First-principles data

crystal; space group; case; theory; remark; result
Ga₅N₄P; Imm2; -; GFN1-xTB (tight binding); without LO-TO splitting; highest Γ-point phonon frequency 470 1/cm
PdNi2AgSn2; Cmmm; +2.4% biaxial strain in the (100) plane; r2SCAN meta-GGA; -; "electronic density of states near the Fermi level (within about 0.2 eV) 0.483 states/eV per atom; ΔE vs. the undeformed cell 9.318 meV/atom; mean in-plane stress σ∥ (positive = tensile) 3.661 GPa"
HgPb₂SSe₂; P3m1; -; N12; -; electron band mass 0.12 m_e
SnCuRh₂; I4/mmm; -; PET-OMat-S (machine-learned potential); -; max. Γ phonon freq. (computed cell) 219.0 1/cm
CsAsH; P-1; -; SOGGA11-X; -; calculated band gap Eg 2.72 eV
Cr2In; I4/mmm; -; HSE06 hybrid DFT; -; mean atomic volume 14.2 Å³/atom
AlMgY; P-62m; -; HSE03+SOC; -; electronic density of states near the Fermi level (within about 0.2 eV) 0.453 states/eV per atom
NiAs-type SnCu; P63/mmc; +3% shear strain between [0001] and [11-20]; HSE06 hybrid DFT; -; calculated band gap Eg 0.00 eV
TiWC₂; P-6; -; MS-PBEl; -; E_f 0.08 eV/atom
Cr₃TiN₄; Pm-3m; -; RPA@PBEsol; "not the ground state; doubtful: it includes the strain energy of another functional's geometry"; E_f -0.77 eV/atom
AuCoBa₂N; P4/mmm; -; DFT-LDA; -; mean atomic volume 21.8 Å³/atom
PtNb₂S₄Se₂; P3m1; -; r²SCAN+D3(BJ); -; mean atomic volume 20.3 Å³/atom
RuIr₅; P4/mmm; -; PBEsol+DMFT; -; "largest persistent d-electron local moment in the paramagnet 0.104 Bohr magnetons; largest instantaneous d-electron local moment 1.575 Bohr magnetons; mass enhancement m*/m 1.038"
CdSr₂Si; Amm2; -; DFT (PBEsol); -; "electronic density of states near the Fermi level (within about 0.2 eV) 0.703 states/eV per atom; avg. Fermi velocity vF 2.291 10⁵ m/s; VRH shear modulus G 20.20 GPa; Hill-averaged Young's modulus 50.68 GPa; direction-averaged Drude plasma frequency 1.940 eV; ⟨ρλ⟩ (orientational average) 35.99 10⁻¹⁶ Ω m²"
MnCu2SnTe3Se; Cm; -; DFT (PBEsol); -; magnetic moment 0.56 Bohr magnetons per atom
ZnHfBi; P4/nmm; -; HISS; -; softest optical mode frequency at q = 0 (negative if unstable) 70.32 1/cm
AlZnTa₂; Amm2; under biaxial strain of +1% in the (001) plane; rev-vdW-DF2; -; "electronic density of states near the Fermi level (within about 0.2 eV) 0.477 states/eV per atom; avg. Fermi velocity vF 3.853 10⁵ m/s"
VNb₃Ta₂C₆; P3m1; -; optB88-vdW; -; electronic density of states near the Fermi level (within about 0.4 eV) 0.397 states/eV per atom
HgCdMg₂Te₄; P3m1; under biaxial strain of +2% in the (0001) plane; DFT (PBEsol); -; "ΔE vs. the undeformed cell 5.533 meV/atom; mean in-plane stress σ∥ (positive = tensile) 1.286 GPa"
MgCuCaSi₂; I-4m2; -; DFT (PBEsol); -; "C33 170.9 GPa; C44 57.16 GPa; Poisson's ratio (Hill) 0.221; longitudinal wave velocity of the polycrystalline aggregate 6.480 km/s; transverse acoustic velocity vT in polycrystalline form 3.876 km/s; Debye temperature derived from elastic moduli 487.4 K"
Ag₂WNbTa₂; Cmmm; -; HSE06 hybrid DFT; -; softest optical mode frequency at q = 0 (negative if unstable) 49.41 1/cm
KCsH₂S₂; Pm; under biaxial strain of +2% in the (100) plane; optB88-vdW; -; "ΔE vs. the undeformed cell 1.757 meV/atom; mean in-plane stress σ∥ (positive = tensile) 0.497 GPa"
YTi3; P63/mmc; -; r2SCAN meta-GGA; -; electron-phonon resistivity at 300 K 67.3 μΩ·cm
Ni₂Ru₂Mo; I4mm; under +4.5% shear between [001] and [110]; PET-OMat-S (machine-learned potential); -; "ΔE vs. the undeformed cell 13.11 meV/atom; tangential stress 7.148 GPa"